Computed values

r2SCAN+rVV10 with HSE06 band edges run on I-4 Cu2ZnGeTe4(001) on F-43m BN(100) finished: valence band discontinuity ΔEv (positive if higher in Cu₂ZnGeTe₄) = 1.30 eV, conduction band discontinuity ΔEc (positive if higher in Cu₂ZnGeTe₄) = -4.11 eV
r2SCAN run on Si₀.₅Ge₀.₅ on Ge(001) with a substitutional Te impurity (Ge or Si site) at the interface, at a coverage of 1.55 × 10¹⁴ atoms cm⁻² (remark: the alloy is an ordered stand-in) finished: site energy when replacing germanium in the interior of Si₀.₅Ge₀.₅, with the main interface site taken as zero = -0.07 eV
r2SCAN+rVV10 run on monolayer GaS on NbC(100) finished: energy per unit area to separate the interface into unrelaxed slabs = 0.633 J m⁻², out-of-plane spacing between the 2D layer and the electrode = 2.86 Å, work function Φ of the contact = 3.679 eV, change in E_vac after adding the 2D layer = 0.200 eV
r2SCAN+rVV10 run on tetragonal Mo₅Si₃(110)/GaSe(0001) (P6₃/mmc) interface finished: shortest nearest-neighbor distance across the interface = 2.62 Å, dipole-induced potential shift at the interface = 0.45 eV
r2SCAN+rVV10 run on antifluorite Ir₂P(100)/tetragonal Ir₃Si(101) interface finished: work of separation per unit area = 4.89 J m⁻², shortest nearest-neighbor distance across the interface = 2.45 Å, junction contact potential = 0.12 eV
r2SCAN+rVV10 run on NbSe₃ homobilayer finished: out-of-plane interlayer stiffness = 76.3 GPa/nm, interlayer shear force constant per unit area = 17.2 GPa/nm, interlayer distance between facing atomic planes = 3.137 Å
r2SCAN run on Hf₄CuSi₄/F-terminated diamond(110) contact finished: interfacial energy = -3.80 J m⁻²
r2SCAN+rVV10 with HSE06 band edges run on cubic MgTe₂(100)/cubic In₂O₃(100) interface finished: valence band discontinuity ΔEv (positive if higher in MgTe₂) = 2.29 eV, conduction band discontinuity ΔEc (positive if higher in MgTe₂) = 1.43 eV